{"formula": "cubic ordered Pt₃Al₀.₅In₀.₅", "sg": "No. 225", "xc": "HSE", "B_0 [GPa]": 234}
{"formula": "trigonal Al₃AgTi₂", "sg": "No. 156", "case": "(112̄0) surface plane, t_film = 7.3 Å", "xc": "HSE", "calculated band gap [eV]": 0.00}
{"formula": "monoclinic Mo₄Hf₂CN₅", "sg": "No. 5", "case": "neutral Hf vacancy, supercell size: 36 atoms, reference: pure elements", "xc": "GGA-PBEsol", "ΔE_f [eV]": 4.25}
{"formula": "Ta6WMo5", "sg": "C2/m", "case": "V substituting for Mo (site 3 of 3), 1 in 10", "xc": "HSE", "remark": "doubtful: it includes the strain energy of another functional's geometry", "ΔE_sub [eV]": 0.48}
{"formula": "tetragonal Al₅NiY", "sg": "No. 123", "xc": "r²SCAN+rVV10", "DOS near E_F (about ±0.4 eV) [states/eV per atom]": 0.299}
{"formula": "orthorhombic NbC", "sg": "No. 38", "xc": "HSE", "calculated band gap [eV]": 0.00, "measured": "NbC (phase not stated): band gap = 0 eV (a metal, no gap)"}
{"formula": "YGaGe", "sg": "P3m1", "case": "(11-20) surface, 10.3 Å film", "xc": "WC", "remark": "doubtful: the cell's symmetry or starting geometry may have kept it from a lower structure", "WF [eV]": 4.08}
{"formula": "orthorhombic Sr₂ZnAsBi", "sg": "No. 36", "xc": "GGA-PBEsol", "cell volume per atom [Å³/atom]": 30.0}
{"formula": "LaIrIn4", "sg": "Pmma", "case": "neutral La vacancy, 24-atom cell", "xc": "TM", "remark": "doubtful: the average over energy may be far from the value at the Fermi level itself, and can even change the other way", "DOS near E_F (about ±0.4 eV) [states/eV per atom]": 0.320}
{"formula": "MnS2", "sg": "P63mc", "case": "sheet, 1 layer", "xc": "MS1", "remark": "doubtful: it includes the strain energy of another functional's geometry", "enthalpy of formation [eV/atom]": -0.70}
{"formula": "Au5AgGa", "sg": "P4/mmm", "xc": "r²SCAN", "DOS near E_F (about ±0.4 eV) [states/eV per atom]": 0.280}
{"formula": "hexagonal AlTa", "sg": "No. 194", "case": "(112̄0) surface plane, t_film = 8.7 Å", "xc": "r²SCAN", "surface energy γ [J/m2]": 2.27}